Simulation summary

| Compound | Space group | System | Functional | Remark | Result |
|---|---|---|---|---|---|
| Ca3Pt8In | Cm | - | DFT-r2SCAN | - | density of states within about 0.4 eV of the Fermi level 0.430 states/eV per atom |
| Ti6CoSb2 | P-62m | - | DFT-r2SCAN | - | density of states within about 0.4 eV of the Fermi level 0.923 states/eV per atom |
| Sr2Rh4AgSb3 | P-4m2 | Rh-site Pd (PdRh) (site 1 of 3), substituted fraction x = 1/16 | optB88-vdW | - | density of states within about 0.4 eV of the Fermi level 0.686 states/eV per atom |
| FeRh4CuGa2 | P4/mmm | neutral Fe vacancy, 32-atom cell | DFT-PBEsol | - | density of states within about 0.4 eV of the Fermi level 0.764 states/eV per atom; spin polarisation near the Fermi level -1.56 %; net spin moment of the cell 13 μB; largest spin moment on one atom 3.192 μB |
| Zr5NiSb3 | P63/mcm | Zr-site Ta (TaZr) (8-fold site), substituted fraction x = 1/20 | DFT-r2SCAN | - | density of states within about 0.4 eV of the Fermi level 0.604 states/eV per atom |
| Fe3B4 | Immm | B-site Ga (GaB) (9-fold site), substituted fraction x = 1/20 | r2SCAN+rVV10 | - | density of states within about 0.4 eV of the Fermi level 0.440 states/eV per atom; spin polarisation near the Fermi level -31.83 %; net spin moment of the cell 27.41 μB; largest spin moment on one atom 2.221 μB |
| RuNiCu2Al4 | Amm2 | Al-site Si (SiAl) (site 1 of 2), substituted fraction x = 1/16 | DFT-r2SCAN | - | density of states within about 0.4 eV of the Fermi level 0.307 states/eV per atom |
| V2W | P63/mmc | neutral vacancy on the vanadium sublattice (v_V) (site 2 of 2), 36-atom supercell | DFT-HSE06 | - | density of states within about 0.4 eV of the Fermi level 0.492 states/eV per atom |
| Hf3S3Se2Te | P3m1 | Te-site Sb (SbTe), substituted fraction x = 1/4 | DFT-r2SCAN | - | density of states within about 0.4 eV of the Fermi level 0.152 states/eV per atom |
| Pd7AgSe2 | I4/mmm | neutral vacancy on the Se sublattice (VSe), 30-atom supercell | DFT-r2SCAN | doubtful: the average over energy may be far from the value at the Fermi level itself, and can even change the other way | density of states within about 0.4 eV of the Fermi level 0.601 states/eV per atom |
| RuAgO3 | Pmmm | - | SCAN+rVV10 | - | density of states within about 0.4 eV of the Fermi level 0.535 states/eV per atom |
| Pt2Si | P-62m | Al substituting for Pt (11-fold site), 8.33% Al | DFT-HSE06 | - | density of states within about 0.4 eV of the Fermi level 0.159 states/eV per atom |